DFT results

Within r²SCAN, Y5Sb4S (R-3m) is found to have a magnetic moment of 0.0 μB per atom.